gaseous Y(iPr)Cl2, name: dichloro(isopropyl)yttrium
functional: CCSD(T)//ωB97X-D3(BJ)
remark: not checked against measurements
first vertical ionization energy: 8.50 eV
AIE: 7.68 eV
vertical EA: 0.87 eV
adiabatic electron affinity (EA_a): 1.11 eV
anion VDE: 1.26 eV

gaseous Pd(OH)(hfac), name: (hexafluoroacetylacetonato)(hydroxo)palladium
functional: r2SCAN-D4//ωB97X-D3(BJ)
remark: not checked against measurements
first vertical ionization energy: 8.80 eV
AIE: 8.68 eV
vertical EA: 2.28 eV
adiabatic electron affinity (EA_a): 2.63 eV
anion VDE: 3.26 eV

gaseous SbCl2(NiPr2), name: dichloro(diisopropylamido)antimony
functional: B2GP-PLYP-D3(BJ)//ωB97X-D3(BJ)
remark: not checked against measurements
first vertical ionization energy: 8.27 eV
adiabatic electron affinity (EA_a): 1.33 eV
anion VDE: 3.02 eV

gaseous Ni(CO)2(NCMe), name: (acetonitrile)dicarbonylnickel
functional: ωB97M-V//ωB97X-D3(BJ)
remark: not checked against measurements; unsure, as CCSD(T) disagrees; the double hybrid and the other functionals disagree
first vertical ionization energy: 7.92 eV
adiabatic ionization energy (AIE) including structural rearrangement of the cation: 6.23 eV

gaseous LaH(iPr)2, name: hydridodiisopropyllanthanum
functional: r2SCAN-D4//ωB97X-D3(BJ)
remark: not checked against measurements
first vertical ionization energy: 6.71 eV
AIE: 6.21 eV
vertical EA: 0.28 eV
AEA with rearrangement upon electron attachment: 0.44 eV
vertical detachment energy (VDE) of the structurally rearranged anion: 0.63 eV

gaseous BCl2(NC4H8), name: dichloro(pyrrolidino)borane
functional: B2GP-PLYP-D3(BJ)//ωB97X-D3(BJ)
first vertical ionization energy: 9.29 eV

gaseous SbCl2(OtBu), name: (tert-butoxo)dichloroantimony
functional: CCSD(T)//ωB97X-D3(BJ)
remark: not checked against measurements
first vertical ionization energy: 10.28 eV
adiabatic electron affinity (EA_a): 1.47 eV
anion VDE: 3.13 eV

gaseous Cr(C6H6)(CO)3, name: (benzene)tricarbonylchromium
functional: r2SCAN-D4//ωB97X-D3(BJ)
remark: not checked against measurements; the double hybrid and the other functionals disagree; an electronic state is unsure
first vertical ionization energy: 7.49 eV

gaseous CoCp(CO)(CNMe), name: carbonyl(cyclopentadienyl)(methyl isocyanide)cobalt
functional: B2GP-PLYP-D3(BJ)//ωB97X-D3(BJ)
remark: the double hybrid and the other functionals disagree; an electronic state is unsure
first vertical ionization energy: 7.42 eV

gaseous Sb(NHMe)3, name: tris(methylamido)antimony
functional: PBE0-D3(BJ)//ωB97X-D3(BJ)
remark: not checked against measurements
first vertical ionization energy: 7.76 eV
AIE: 7.38 eV

gaseous NbF5(AsH3), name: (arsine)pentafluoroniobium
functional: CCSD(T)//ωB97X-D3(BJ)
remark: not checked against measurements
first vertical ionization energy: 11.61 eV
IP_ad (cation is a complex of weakly interacting fragments): 9.59 eV
vertical EA: 0.86 eV
adiabatic electron affinity (EA_a): 1.70 eV
anion VDE: 2.35 eV

gaseous MnCp(CO)2(NH3), name: amminedicarbonyl(cyclopentadienyl)manganese
functional: r2SCAN-D4//ωB97X-D3(BJ)
remark: not checked against measurements
first vertical ionization energy: 6.59 eV
vertical detachment energy of the anion (weakly bound fragments): 2.01 eV